harmonic transition-state theory on optB88-vdW//rev-vdW-DF2 run on decomposition of (CH3)2NNH2* to CH3N(CH2)NH2* + H* over Ru(0001) in the presence of coadsorbed cyclopentadienyl (Cp) at 1.9 nm⁻², A = 1.59 nm² (remark: the same calculation in rev-vdW-DF2 missed its lab check on clean surfaces' barriers; may be too fast, as any rise to the separated fragments isn't counted) finished: log10 of the forward rate coefficient in s⁻¹ at 200 °C = 5.8, log10 of the forward rate coefficient in s⁻¹ at 300 °C = 7.0, log10 of the forward rate coefficient in s⁻¹ at 400 °C = 7.8
r²SCAN run on amorphous In-Zn-O with In:Zn = 1:2, Zn atom (bonded to 5 O; to 4 O without the defect; 2.68 Å from the defect) at an O vacancy (charge +2; the missing O was bonded to 2 In and 2 Zn; nearest metals Zn at 2.2 Å, In at 2.5 Å, In at 2.6 Å, Zn at 2.7 Å and Zn at 3.1 Å) (remark: such values missed their lab check; a learned potential made the glass) finished: QCC C_Q for Zn-67 = -22.3 MHz, EFG asymmetry parameter η = 0.74
optB88-vdW//rev-vdW-DF2 run on decomposition of an adsorbed EtCp ligand to adsorbed cyclo[C(CHCH3)CHCHCHCH] and adsorbed H on Rh(100) (remark: the same calculation in rev-vdW-DF2 missed its lab check) finished: reaction barrier measured from the adsorbed reactant = 0.30 eV
optB88-vdW//rev-vdW-DF2 run on CH3O on acac-precovered Ir(211) (1.6 acac/nm²), 1.82 nm² cell, acac: acetylacetonate (remark: the same calculation in rev-vdW-DF2 missed its lab check on clean surfaces; the layer has a lower arrangement that the search missed; the search may have missed a lower arrangement of the layer; the clean surface's cell may differ in width) finished: weakening of adsorption relative to the clean surface (positive if weaker) = 0.06 eV
CCSD(T)//ωB97X-D3(BJ) run on the gas-phase dissociative electron attachment e⁻ + GeCl3(OEt) → GeCl3⁻ + OEt (remark: not checked against measurements; a structure keeps a stray imaginary mode) finished: reaction threshold energy from thermochemistry at 0 K = 0.00 eV
scalar-relativistic ωB97M-V run on single gas-phase pair of neutral Ta and Pb atoms, lowest-energy electronic solution found, head-on encounter, energy as E_CM (remark: not checked against measurements) finished: minimum approach distance at an energy of 300 eV = 1.030 Å, minimum approach distance at an energy of 1000 eV = 0.783 Å, minimum approach distance at an energy of 3000 eV = 0.590 Å
HISS run on zinc-blende ZnS, P(S), spin magnetic moments of 0 and 1 μB in charge states +1 and 0, respectively (remark: a lower electronic state was found; one vibration describes it poorly; from an extrapolated curve; such barriers missed their lab check, and real ones can be far lower) finished: ΔE_b for electron capture, q = +1 (classical, from potential energy curves along the configuration coordinate) = 0.01 eV
LDA run on single-layer SnS-type Sn2SSe with upper Sn/S and lower Sn/Se atoms, with no polar displacement, on the polar form's lattice (remark: not checked against measurements) finished: total energy minus that of the polar form = 11.48 meV per 4-atom cell
rev-vdW-DF2 run on Q³ α-cristobalite SiO2(101) surface (4.9 SiOH nm⁻²), band of the umbrella of CH3 bonded to N (6 modes per cell) at the reacting site after the step O-SiMe3* + Sn(NMe2)4 → O-Sn(NMe2)3* + SiMe3(NMe2) (earlier: SiMe3(NMe2) binds at O-H and loses NMe2 as HNMe2), simulation cell of 1.6 nm² (remark: such values missed their lab check in r2SCAN+rVV10; the product may have lower forms) finished: intensity-weighted harmonic frequency ΣI_iω_i/ΣI_i = 1403 cm-1
PBEsol on HSE06 geometries run on quartz-type GeO2, F(O)–Al(Ge) complex, charge +1, spin 1/2, about C1 symmetry, nucleus: Al with 3 O at 1.68 to 1.82 Å and 1 F at 1.77 Å, part of the defect, 1.82 Å from the atom with the most spin (remark: HSE06, which gave the structure, may spread the hole too far) finished: aluminum-27 nuclear quadrupole coupling eQV_zz/h = -16.5 MHz, spin density integrated over the atom's Voronoi cell = -0.010 electrons
r2SCAN+rVV10 run on free-standing (111) slab of polar orthorhombic (Pca21) HfO2 with 10 cation layers, polar along c, each face carrying 4 H2O per 45 Å² cell, with 1 H⁺ fewer on the positive face and 1 more on the negative face (remark: not checked against measurements) finished: average cation–OH bond length for 2-fold coordinated OH on the negative polar surface = 2.19 Å, mean Bader charge on OH bonded to 2 cations at the negative polar face = -0.70 e, mean Bader charge of H2O bound to no cations (at the polarization's negative face) = -0.02 e, ⟨d(M–H2O)⟩ for H2O bound to 1 cation on the P− face = 2.32 Å, mean Bader charge on H2O bonded to 1 cation at the negative polar face = 0.01 e
RPBE//rev-vdW-DF2 run on HCOOH* → HCOO* + H* on Mo(110) precovered with 10.7 CO/nm², A = 1.12 nm² finished: reverse activation barrier from the separately adsorbed products = 1.55 eV, ΔΔE_TS (covered − clean, each vs. gas phase) = 1.75 eV